Simulation summary

r2SCAN+rVV10 run on a-SiO₂, one Cl2 molecule, at one supercell's bottleneck, ringed by 9 Si and 9 O atoms and centred 2.13 Å from the nearest atom of the empty host, with a closest Cl–O contact of 2.70 Å (remark: a learned potential made the glass) finished: diffusion jump length λ = 3.0 Å, maximum displacement of any glass atom between the initial and final states of the hop = 0.5 Å, single-hop migration barrier from the shallower site (coarser settings) = 0.14 eV, E_TS − E(deeper site) for that single hop at coarser settings = 1.08 eV